Computed values

When Si–O bond cleavage in Si(OH)3-OSiH3 (a cluster model of SiO2) by aqueous NH2OH attacking through its O atom (3 further explicit waters, etchant at 1 mol/L, associative path) is calculated with B3LYP-D4/C-PCM (remark: this method missed its lab check), the free-energy increase ΔG at 25 °C between the two states identified by ωB97M-V as setting the barrier is 94.3 kJ mol⁻¹.
We ran r²SCAN on nitrogen substituting for oxygen in amorphous indium gallium zinc oxide (In:Ga:Zn = 4:1:1) (at an O site originally bonded to In at 2.08 Å, In at 2.12 Å, In at 2.13 Å, Fermi level at the conduction band minimum, against ½N2 and ½O2) (remark: a learned potential made the glass; not checked against measurements, and a related check on crystals missed; a single hole may be bound too weakly; one site in one model) and found that its energy of formation for charge state 0 is 4.38 eV.
When F on O's site next to interstitial F in α-quartz SiO2 in P3221 (charge -1, spin 1/2, about C1 symmetry, nucleus: O with 2 Si at 1.59 to 1.69 Å, 3.95 Å from the atom with the most spin) is calculated with r2SCAN on HSE06 geometries (remark: this charge is never the stable one; in a test radical the isotropic part was over 25% off the all-electron value), the a_iso(¹⁷O) is -5.72 MHz and the ¹⁷O dipolar hyperfine coupling T (A∥ = a_iso + 2T) is -1.28 MHz.
We ran r2SCAN+rVV10 on the HfCl4 adsorption complex on clean Ir(111) (coverage 0.98 per nm², intact) and found that its total Bader charge summed over the adsorbate atoms, net of nuclear charge is 0.00 e and its Φ(with adsorbate) − Φ(without adsorbate) is -0.03 eV.
We ran B2GP-PLYP-D3(BJ)//ωB97X-D3(BJ) on the gas-phase dissociative electron attachment e⁻ + InMe(nPr) → In(nPr) + CH3⁻ (remark: not checked against measurements) and found that its thermochemical threshold at 0 K is 1.10 eV.
We ran r2SCAN-D4//ωB97X-D3(BJ) on the gas-phase dissociative electron attachment e⁻ + CHBr → CH⁻ + Br (remark: not checked against measurements; a ground state's spin is unsure) and found that its thermochemical threshold at 0 K is 2.14 eV.
We ran harmonic transition-state theory on rev-vdW-DF2 on the reaction ScCp2Cl* → ScCp2* + Cl* on Al/Sc-terminated Al3Sc(111) (remark: this method missed its lab check on barriers) and found that its log10 of the rate constant of the forward reaction in s⁻¹ at 200 °C is 10.1, its log10 of the rate constant of the forward reaction in s⁻¹ at 300 °C is 10.5, its log10 of the rate constant of the forward reaction in s⁻¹ at 400 °C is 10.8, its common logarithm of the rate constant of the back reaction in s⁻¹ per site, at 300 °C and unit coverages is 10.3 and its common logarithm of the reaction probability per molecule striking the surface from the gas at 300 °C is 0.0.
We ran r2SCAN+rVV10 on O2/CoSi2(111), clean surface, Si-Co-Si trilayer termination (coverage 0.91 per nm², reacted: split into 2 × O (on Si), 1 O-O bond opened) (remark: not checked against measurements; other products may be lower) and found that its adsorption energy of the reacted state relative to the gas-phase molecule (negative if exothermic) is -6.03 eV.
When adsorbed SiCl2 on Si-terminated tetragonal MoSi2(112) is calculated with detailed balance with unit sticking on rev-vdW-DF2 (remark: this method missed its lab check on binding energies), the log10 of the desorption rate constant in s⁻¹ at 200 °C is -4.7, the log10 of the desorption rate constant in s⁻¹ at 300 °C is -1.0 and the log10 of the desorption rate constant in s⁻¹ at 400 °C is 1.7.
When Rh_2 on clean α-MoO3(010) (lowest form found, unreacted with the surface) is calculated with HSE06+D3(BJ)//r2SCAN+rVV10 (remark: the same calculation in r2SCAN+rVV10 missed its lab check; an atom lies within the surface; the program warned about an electronic state), the Eb = [n E_adatom/slab − E_cluster/slab − (n − 1) E_slab]/n is 0.02 eV, the energy required to detach a single atom from the cluster onto the bare surface as an isolated adatom is 0.05 eV and the E_bind per atom, free-atom reference (positive = stable) is 2.93 eV.
When anatase TiO2 with 1 Sr for Ti and 1 O vacancy in 16 formula units (lowest arrangement found, stress-free, space group Pm, the ideal anatase cell's axes a ≤ b) is calculated with PBEsol (remark: the same calculation in r2SCAN+rVV10 missed its lab check; the cell is polar, so this may be a frozen ferroelectric's response), the soft-mode wavenumber along a is 248 1/cm, the soft phonon frequency for polarization along b is 90 1/cm, the frequency of the soft mode polarized along c is 307 1/cm, the proportion of the ionic dielectric response along a arising from the soft phonon is 0.25, the relative contribution of the soft mode to the lattice dielectric constant along b is 0.12 and the soft-mode fraction of the ionic dielectric constant along c is 0.44.
When the reaction Ru(tmm)(CO)3(g) → Ru(s) + 2 C2H2(g) + 3 CO(g) + H2(g) (tmm: trimethylenemethane) is calculated with optB88-vdW//rev-vdW-DF2 (remark: this method missed its lab check, putting depositions too far uphill), the reaction energy (electronic) is 6.82 eV, the Gibbs reaction energy at 200 °C, all gases at 1 bar each is 2.74 eV, the Gibbs reaction energy at 300 °C, all gases at 1 bar each is 2.00 eV and the Gibbs reaction energy at 400 °C, all gases at 1 bar each is 1.26 eV.
When the reaction Si-O + HF → Si-F + H-O of one molecule with one Si-O bond in fluorinated silicate glass (SiOF) containing 7 at.% F (Si36F8O68 cell) (at one 1.63 Å bond picked for a low product, with the attacked Si bonded to 4 O, and the leaving O to 2 Si at an angle of 123° to the bond) is calculated with PBE0-D3(BJ) on r2SCAN+rVV10 geometries (remark: the same calculation in r2SCAN+rVV10 missed its lab check on reaction energies; the glass is a bond-switching model), the product-state energy with the free molecule plus empty glass as the zero of energy (negative = more stable) is -0.54 eV.
When an In atom (bonded to 5 O; 2.74 Å from the defect) at an O vacancy holding two H (charge +2; as one H on metal and a hydroxyl; the missing O was bonded to 2 In and 2 Zn; nearest metals In at 2.0 Å, Zn at 2.1 Å, In at 2.7 Å, Zn at 3.3 Å and Zn at 3.4 Å) in amorphous In-Zn oxide (In:Zn = 2:1) is calculated with LAK on r2SCAN geometries (remark: such values missed their lab check, which had only other elements; a learned potential made the glass), the ¹¹⁵In NQCC (C_Q) is 314 MHz.
We ran PBE0-D3(BJ)//ωB97X-D3(BJ) on the product complex of the gas-phase silylation Ni(CH2CHCH2)Cp + SiH4 → Ni(CH2CHCH2)(SiH3) + CpH (singlet) (remark: not checked against measurements) and found that its enthalpy relative to the separated reactants at 298 K is 6.6 kJ mol⁻¹.
We ran HSE06 on the Ti_Hf defect in HfZrO4 in Pc, monoclinic (polar orthorhombic phase, Hf and Zr in alternate (001) planes, charge -2, spin 1, about C1 symmetry, nucleus: Ti with 7 O at 2.15 to 2.41 Å, part of the defect and with the most spin) and found that its spin-up minus spin-down electron count in the atom's Voronoi cell is 1.636 electrons, its s-orbital spin population in the atom's PAW sphere is 0.008 electrons, its p-orbital spin population in the atom's PAW sphere is 0.010 electrons and its d contribution to the site's PAW-sphere spin magnetisation is 1.538 electrons.
We ran scalar-relativistic r2SCAN on an isolated neutral Li–Ta atom pair (lowest electronic state found, positive if the Ta end is positive) and found that its dipole moment at a separation of 1.5 Å is -0.44 D, its dipole moment at a separation of 1.6 Å is -2.26 D, its dipole moment at a separation of 1.8 Å is -2.43 D, its dipole moment at a separation of 2 Å is -2.83 D and its dipole moment at a separation of 2.2 Å is -3.26 D.
When a free-standing (010) slab of monoclinic (P21/c) HfO2 with 6 cation layers (1×2 cell, bare) is calculated with HSE06 on r2SCAN+rVV10 geometries (remark: this method missed its lab check; the k-mesh can miss a band edge), the ionization energy from the bulk VBM averaged over both surfaces is 9.02 eV.
When Mn on Ga's site at the P core of the 30° Shockley partial in GaP in F-43m (Burgers vector 1/6⟨112⟩, line along ⟨110⟩, glide plane (111), core structure: glide set, with its core atoms paired along the line, one defect per 15.4 Å of line) is calculated with HSE06 on r2SCAN geometries (remark: the same calculation in r2SCAN missed its lab check in Si; includes the potential of a charged line, which depends on the cell), the defect–dislocation binding energy at EF = EV + 0.36 eV, positive for attraction is 0.71 eV and the defect–dislocation binding energy at EF = EV + 1.34 eV, positive for attraction is 0.65 eV.
We ran r²SCAN on an O atom (bonded to 3 In and 1 Zn; 2.91 Å from the defect) at an O vacancy holding two H (charge 0; as two H on metals; the missing O was bonded to 1 In and 3 Zn; nearest metals Zn at 1.9 Å, Zn at 2.1 Å, Zn at 2.2 Å, In at 2.3 Å and Zn at 3.0 Å) in indium zinc oxide (amorphous, 1 In per 3 Zn) (remark: such values missed their lab check; a learned potential made the glass) and found that its ¹⁷O quadrupole coupling C_Q (eQV_zz/h) is -1.91 MHz and its quadrupolar asymmetry parameter ηQ is 0.47.
We ran r2SCAN+rVV10//rev-vdW-DF2 on beta1-Ni3Si and found that its harmonic formation enthalpy at 298 K is -0.447 eV atom⁻¹.
We ran r2SCAN+rVV10//rev-vdW-DF2 on the loss of one H atom from adsorbed HCOOH to the Rh(211) surface, leaving HCOO* and H* (remark: not checked against measurements; the slab's lower magnetic state isn't used) and found that its energy change of the surface reaction, each species adsorbed on its own is -0.97 eV.
We ran PBEsol on randomly placed Ir vacancies in Al3Ir in P63/mmc (6.2 per 100 lattice sites, or 25% of the Ir sites) (remark: the perfect host distorts too; many defects may have changed form on relaxing) and found that its crystal density is 6.30 g/cm^3 and its (V − V_perfect)/V_perfect at equal number of lattice sites (uncertainty ≥ 0.5 pp) is -2.6 %.
When a Cl atom (in Cl3W; bonded to W, and to 3 Mo of the surface) of the adsorbed product of the step WCl4* → WCl3* + Cl* (earlier: WCl5 dissociates at its bond to Cl) on bare Mo(110) slab (coverage 0.89 per nm²) is calculated with r2SCAN on r2SCAN+rVV10 geometries (remark: the product may have lower forms), the ground-state q_Bader(Cl) is -0.66 e, the Cl Bader charge (core-hole state, incl. hole charge) is -0.13 e and the Bader electron gain ΔN of the adsorbate in response to core ionization (overestimates the transferred charge) is 0.65.